[PET-OMAD-S (machine-learned potential)] Cd5HgZn2Te8 in P3m1, trigonal: bulk modulus K = 42 GPa
[DFT (LDA)] GaCl2I in C2/m, monoclinic (remark: doubtful: it relaxed to a cell whose proportions differ from the given one's by over 8%): volume per atom = 30.6 Å^3/atom